Calculated properties

* scheelite-type thulium orthovanadate: DFT-r2SCAN elastic constant (C11) 284 GPa, elastic constant (C12) 137 GPa, elastic constant (C13) 109 GPa, elastic constant (C33) 243 GPa, elastic constant (C44) 64.0 GPa, elastic constant (C66) 76.8 GPa
* inverse perovskite Nd₃SnN: r2SCAN+rVV10 elastic constant (C11) 177 GPa, elastic constant (C12) 42.9 GPa, elastic constant (C44) 49.2 GPa
* RbK₂PdF₅ (space group P4/mbm): DFT-r2SCAN elastic constant (C11) 46.7 GPa, elastic constant (C12) 18.1 GPa, elastic constant (C13) 24.3 GPa, elastic constant (C33) 58.6 GPa, elastic constant (C44) 14.4 GPa, elastic constant (C66) 17.6 GPa
* SiBr₃ (disilicon hexabromide) (space group C2/m): r2SCAN+rVV10 elastic constant (C44) 2.7 GPa, elastic constant (C55) 4.0 GPa, elastic constant (C66) 6.7 GPa, elastic constant (C15) 1.0 GPa, elastic constant (C25) 0.0 GPa, elastic constant (C35) -0.7 GPa
* Ba₃CaLa₂Te₆ (space group C2/m): r2SCAN+rVV10 elastic constant (C44) 36.6 GPa, elastic constant (C55) 36.6 GPa, elastic constant (C66) 24.4 GPa, elastic constant (C15) -16.3 GPa, elastic constant (C25) 16.1 GPa, elastic constant (C35) -0.1 GPa
* LiB₂N₂H₁₁ (space group P2₁/c): r2SCAN+rVV10 elastic constant (C46) -1.4 GPa
* Na₂Ni₃(PO₄)₂(OH)₂ (space group C2/m): r2SCAN+U elastic constant (C46) -8.8 GPa
* MnTi₂S₆ (space group C2/m): r2SCAN+rVV10 elastic constant (C11) 43.2 GPa, elastic constant (C12) 19.0 GPa, elastic constant (C13) 43.4 GPa, elastic constant (C22) 141 GPa, elastic constant (C23) 20.3 GPa, elastic constant (C33) 65.9 GPa
* La₂AgAu₃Al₄ (space group P-4m2): DFT-r2SCAN elastic constant (C11) 162 GPa, elastic constant (C12) 52.2 GPa, elastic constant (C13) 81.8 GPa, elastic constant (C33) 139 GPa, elastic constant (C44) 49.8 GPa, elastic constant (C66) 32.6 GPa
* SrAgBi2 (space group I4/mmm): r2SCAN+rVV10 elastic constant (C11) 74.3 GPa, elastic constant (C12) 34.8 GPa, elastic constant (C13) 31.4 GPa, elastic constant (C33) 42.2 GPa, elastic constant (C44) 14.9 GPa, elastic constant (C66) 29.6 GPa
* C₁₀H₁₂O₃ (space group P2₁): r2SCAN+rVV10 elastic constant (C46) 0.8 GPa
* C₁₂H₈Cl₂CoN₄S₂ (space group P-1): r2SCAN+rVV10 elastic constant (C11) 22.4 GPa, elastic constant (C12) 13.2 GPa, elastic constant (C13) 7.7 GPa, elastic constant (C22) 30.9 GPa, elastic constant (C23) 8.5 GPa, elastic constant (C33) 25.4 GPa
* Sr₂BiPdO₆ (space group P2₁/c): DFT-r2SCAN elastic constant (C11) 205 GPa, elastic constant (C12) 119 GPa, elastic constant (C13) 103 GPa, elastic constant (C22) 202 GPa, elastic constant (C23) 86.4 GPa, elastic constant (C33) 241 GPa
* PrSbO₄ (space group P2₁/c): DFT-r2SCAN elastic constant (C44) 111 GPa, elastic constant (C55) 54.8 GPa, elastic constant (C66) 3.9 GPa, elastic constant (C15) 1.9 GPa, elastic constant (C25) 7.2 GPa, elastic constant (C35) -7.1 GPa
* TiNi₂Pd₃ (space group Cmmm): DFT-r2SCAN elastic constant (C44) 102 GPa, elastic constant (C55) 106 GPa, elastic constant (C66) 108 GPa
* Y₄GaGeTe₂ (space group P2/m): r2SCAN+rVV10 elastic constant (C46) 24.5 GPa
* Cu₂Ta₄O₁₁ (space group C2/c): DFT-r2SCAN elastic constant (C11) 254 GPa, elastic constant (C12) 221 GPa, elastic constant (C13) 142 GPa, elastic constant (C22) 238 GPa, elastic constant (C23) 104 GPa, elastic constant (C33) 363 GPa
* C₆H₁₀ (space group P-1): r2SCAN+rVV10 elastic constant (C44) 6.3 GPa, elastic constant (C55) 4.6 GPa, elastic constant (C66) 10.5 GPa, elastic constant (C14) -0.5 GPa, elastic constant (C15) -0.1 GPa, elastic constant (C16) 0.3 GPa
* YMoO4 (space group C2/c): r2SCAN+U elastic constant (C46) -4.9 GPa
* Sr₂LuWO₆ (space group C2/m): r2SCAN+U elastic constant (C11) 257 GPa, elastic constant (C12) 90.1 GPa, elastic constant (C13) 121 GPa, elastic constant (C22) 256 GPa, elastic constant (C23) 104 GPa, elastic constant (C33) 263 GPa
* K₃TaS₄ (space group Pnma): r2SCAN+rVV10 elastic constant (C11) 42.4 GPa, elastic constant (C12) 17.4 GPa, elastic constant (C13) 12.1 GPa, elastic constant (C22) 29.6 GPa, elastic constant (C23) 15.2 GPa, elastic constant (C33) 34.0 GPa
* layered perovskite Na₂La₂Ti₃O₁₀: DFT-r2SCAN elastic constant (C11) 283 GPa, elastic constant (C12) 71.7 GPa, elastic constant (C13) 89.2 GPa, elastic constant (C33) 173 GPa, elastic constant (C44) 50.0 GPa, elastic constant (C66) 92.6 GPa
* B2 PdCu (space group Pm-3m): DFT-r2SCAN elastic constant (C11) 196 GPa, elastic constant (C12) 163 GPa, elastic constant (C44) 100 GPa
* C₂₀H₃₂Cl₉In₃P₄ (space group P1): r2SCAN+rVV10 elastic constant (C45) 0.0 GPa, elastic constant (C46) 0.7 GPa, elastic constant (C56) -0.5 GPa
* TiNbO₄ (space group C2/m): r2SCAN+U elastic constant (C44) 30.3 GPa, elastic constant (C55) 47.5 GPa, elastic constant (C66) 37.7 GPa, elastic constant (C15) -2.3 GPa, elastic constant (C25) -3.2 GPa, elastic constant (C35) 8.9 GPa
* La₂Nb₂N₅ (space group C2/m): DFT-r2SCAN elastic constant (C46) -11.7 GPa
* CaYNi (space group Cmcm): DFT-r2SCAN elastic constant (C11) 73.1 GPa, elastic constant (C12) 22.4 GPa, elastic constant (C13) 32.7 GPa, elastic constant (C22) 42.4 GPa, elastic constant (C23) 30.5 GPa, elastic constant (C33) 66.4 GPa
* Li₈La₇Ge₁₀ (space group Cmmm): DFT-r2SCAN elastic constant (C11) 96.4 GPa, elastic constant (C12) 22.8 GPa, elastic constant (C13) 42.5 GPa, elastic constant (C22) 135 GPa, elastic constant (C23) 29.0 GPa, elastic constant (C33) 124 GPa
* Cd₃SeS₂ (space group Fdd2): r2SCAN+rVV10 elastic constant (C11) 86.0 GPa, elastic constant (C12) 39.1 GPa, elastic constant (C13) 54.3 GPa, elastic constant (C22) 86.2 GPa, elastic constant (C23) 54.4 GPa, elastic constant (C33) 70.8 GPa
* Sc₂ZrRh₃Ge₃ (space group Amm2): DFT-r2SCAN elastic constant (C11) 239 GPa, elastic constant (C12) 120 GPa, elastic constant (C13) 130 GPa, elastic constant (C22) 275 GPa, elastic constant (C23) 102 GPa, elastic constant (C33) 258 GPa
* C₁₆H₈F₄I₂N₄ (space group P-1): r2SCAN+rVV10 elastic constant (C44) 11.5 GPa, elastic constant (C55) 13.0 GPa, elastic constant (C66) 24.4 GPa, elastic constant (C14) -7.9 GPa, elastic constant (C15) 4.2 GPa, elastic constant (C16) -14.6 GPa
* SrBi(BF₄)F₆ (space group P2₁/c): DFT-r2SCAN elastic constant (C44) 20.8 GPa, elastic constant (C55) 9.9 GPa, elastic constant (C66) 10.1 GPa, elastic constant (C15) 2.5 GPa, elastic constant (C25) 0.7 GPa, elastic constant (C35) 1.1 GPa